| compound | symmetry | observed | theory | result |
|---|---|---|---|---|
| LiBaSb | P-6m2, #187 | - | r2SCAN | crystal density 4.57 g/cm^3; formation energy ΔEcp relative to the most competing phases 54 meV/atom; crystal binding energy relative to isolated atoms 3.14 eV/atom |
| Ca2MgP2 | Pnma, #62 | - | r2SCAN | crystal density 2.33 g/cm^3; formation energy ΔEcp relative to the most competing phases 11 meV/atom; crystal binding energy relative to isolated atoms 3.77 eV/atom |
| CsSH (cesium hydrosulfide) | I4/m, #87 | - | r2SCAN | crystal density 3.50 g/cm^3; formation energy ΔEcp relative to the most competing phases -183 meV/atom; crystal binding energy relative to isolated atoms 2.93 eV/atom |
| Ta3C2N | R3m, #160 | - | r2SCAN | crystal density 14.69 g/cm^3; crystal binding energy relative to isolated atoms 8.13 eV/atom; N(EF) 0.256 per eV per atom |
| Ca2ZrCl8 | P2_1/c, #14 | - | r²SCAN+rVV10 | crystal density 2.71 g/cm^3; formation energy ΔEcp relative to the most competing phases 40 meV/atom; crystal binding energy relative to isolated atoms 4.37 eV/atom |
| TaNi3 | P4/mmm, #123 | - | r2SCAN | crystal density 12.32 g/cm^3; formation energy ΔEcp relative to the most competing phases 21 meV/atom; crystal binding energy relative to isolated atoms 5.80 eV/atom; N(EF) 0.21 per eV per atom |
| GeO2 (germanium dioxide) | P-3m1, #164 | GeO2 (argutite, P42/mnm): density 6.28 g/cm³ (from X-ray cell); GeO2 (phase not stated): cohesive energy 340.9 kcal/mol (atomization energy per formula unit) | r²SCAN+rVV10 | crystal density 5.38 g/cm^3; formation energy ΔEcp relative to the most competing phases 192 meV/atom; crystal binding energy relative to isolated atoms 4.96 eV/atom |
| La3Ni10H17 | P-31m, #162 | - | r2SCAN | crystal density 6.44 g/cm^3; formation energy ΔEcp relative to the most competing phases 53 meV/atom; crystal binding energy relative to isolated atoms 3.62 eV/atom; N(EF) 0.25 per eV per atom |
| LiBeSb | F-43m, #216 | - | r2SCAN | crystal density 4.48 g/cm^3 |
| TcOCl2F | Immm | - | vdW-DF3-opt2 | crystal density 3.33 g/cm^3; formation energy ΔEcp relative to the most competing phases 54 meV/atom; N(EF) 0.37 per eV per atom |
| (PCl3)(POCl3) | P-1, #2 | - | r²SCAN+D4 | crystal density 2.03 g/cm^3; formation energy ΔEcp relative to the most competing phases 6 meV/atom |
| Mn3NiN (manganese nickel nitride) | P2_1/m, #11 | - | r²SCAN+rVV10 | crystal density 6.84 g/cm^3; crystal binding energy relative to isolated atoms 4.28 eV/atom; N(EF) 0.48 per eV per atom |